{"compound": "2H-MoS2", "method": "r²SCAN+D4", "density [g/cm³]": 4.83, "energy above competing phases [meV/atom]": -252, "measured": "density = 5.06 g/cm³ (molybdenite)"}
{"compound": "TlBeF5", "space_group": "I-4", "method": "r²SCAN+rVV10", "density [g/cm³]": 5.81, "energy above competing phases [meV/atom]": 48, "cohesive energy [eV/atom]": 4.17}
{"compound": "NdTe2Se", "space_group": "Cmcm", "method": "optB86b-vdW", "density [g/cm³]": 6.87, "energy above competing phases [meV/atom]": -25, "states at Fermi level [per eV per atom]": 0.18}
{"compound": "CdSeO4", "space_group": "Pmn21", "method": "r2SCAN", "density [g/cm³]": 5.23, "energy above competing phases [meV/atom]": 8, "cohesive energy [eV/atom]": 3.48}
{"compound": "TlBiO2", "space_group": "P21/m", "method": "r²SCAN+rVV10", "density [g/cm³]": 9.23, "energy above competing phases [meV/atom]": 9, "cohesive energy [eV/atom]": 3.75}
{"compound": "ThOsIrSiP", "space_group": "P4/nmm", "method": "r2SCAN", "density [g/cm³]": 13.22, "energy above competing phases [meV/atom]": -8, "cohesive energy [eV/atom]": 6.86, "states at Fermi level [per eV per atom]": 0.51}
{"compound": "LuYO2Cl2", "space_group": "P4mm", "method": "r2SCAN", "density [g/cm³]": 6.14, "cohesive energy [eV/atom]": 6.16}
{"compound": "MnCoAl4", "space_group": "F222", "method": "r2SCAN", "density [g/cm³]": 4.78, "energy above competing phases [meV/atom]": 108, "cohesive energy [eV/atom]": 3.97}
{"compound": "1T-TiSe2", "method": "rev-vdW-DF2", "density [g/cm³]": 5.31, "states at Fermi level [per eV per atom]": 0.31, "measured": "density = 5.26 g/cm³ (hexagonal)"}
{"compound": "LaB4", "space_group": "P4/mbm", "method": "r2SCAN", "density [g/cm³]": 5.39, "energy above competing phases [meV/atom]": -28, "cohesive energy [eV/atom]": 6.36, "states at Fermi level [per eV per atom]": 0.11, "measured": "density = 5.4 g/cm³ (tetragonal, theoretical density)"}
{"compound": "Nb2MoGaN", "space_group": "Cmcm", "method": "r2SCAN", "density [g/cm³]": 8.57, "energy above competing phases [meV/atom]": 134, "cohesive energy [eV/atom]": 5.83, "states at Fermi level [per eV per atom]": 0.51}
{"compound": "HfRuP", "space_group": "P-62m", "method": "r2SCAN", "density [g/cm³]": 11.55, "energy above competing phases [meV/atom]": 14, "cohesive energy [eV/atom]": 6.49, "states at Fermi level [per eV per atom]": 0.70}
{"compound": "Li2UO4", "space_group": "Cmce", "method": "r2SCAN", "density [g/cm³]": 6.29, "energy above competing phases [meV/atom]": 16, "cohesive energy [eV/atom]": 5.76}
{"compound": "HgHf2TiS6", "space_group": "R-3", "method": "r²SCAN+rVV10", "density [g/cm³]": 4.73, "energy above competing phases [meV/atom]": 103, "cohesive energy [eV/atom]": 5.19}
{"compound": "FeCoSi2", "space_group": "P21", "method": "r2SCAN", "density [g/cm³]": 6.63, "energy above competing phases [meV/atom]": -12, "cohesive energy [eV/atom]": 5.08, "states at Fermi level [per eV per atom]": 0.14}
{"compound": "Zn", "space_group": "P-3m1", "method": "PBEsol", "density [g/cm³]": 7.66, "states at Fermi level [per eV per atom]": 0.27, "measured": "Zn (hexagonal close-packed, P63/mmc): density = 7.14 g/cm³"}
{"compound": "LaNiGa2", "space_group": "Cmcm", "method": "PBEsol", "density [g/cm³]": 7.30, "states at Fermi level [per eV per atom]": 0.89}
{"compound": "Ba2PdO3", "space_group": "Immm", "method": "r2SCAN", "density [g/cm³]": 6.78, "energy above competing phases [meV/atom]": -72, "cohesive energy [eV/atom]": 4.98}
{"compound": "YCoO3", "space_group": "P21/m", "method": "r²SCAN+U", "density [g/cm³]": 5.73, "energy above competing phases [meV/atom]": -10}
{"compound": "KRh2P2", "space_group": "I4/mmm", "method": "PBE", "density [g/cm³]": 4.98, "cohesive energy [eV/atom]": 4.62, "states at Fermi level [per eV per atom]": 0.30}
{"compound": "ZrIn2", "space_group": "I41/amd", "method": "r2SCAN", "density [g/cm³]": 8.02, "energy above competing phases [meV/atom]": -13, "cohesive energy [eV/atom]": 3.90, "states at Fermi level [per eV per atom]": 0.32}
{"compound": "D022-ScAl3", "system": "NM calculation", "method": "r2SCAN", "density [g/cm³]": 2.97, "cohesive energy [eV/atom]": 4.08, "states at Fermi level [per eV per atom]": 0.47, "measured": "ScAl3 (Pm-3m): density = 3.032 g/cm³ (X-ray density)"}
{"compound": "CaSiSe3", "space_group": "P-1", "method": "r2SCAN", "density [g/cm³]": 3.38, "energy above competing phases [meV/atom]": 51, "cohesive energy [eV/atom]": 4.06}
{"compound": "SrThSc2Si2", "space_group": "P4/nmm", "method": "PBEsol", "density [g/cm³]": 5.24, "states at Fermi level [per eV per atom]": 0.91}